Formula; Case; Theory; Remark; Vertical trap level E_T − E_V(a-ZrO2) for charge +1 → +2 [eV]; Relaxation energy after the vertical transition from charge +1 to +2 [eV]; ΔQ (+2/+1) [amu^½ Å]
V_O defect in the interface region of a-ZrO2 on a-Al2O3; d = 5.7 Å from interface 1 into a-ZrO2, local coordination 3 × Zr; HSE06; "one site in one model; the glass itself may hold the carrier; a lower structure may be missing; this method missed its lab check; includes rebonding"; 3.13; 1.09; 12.5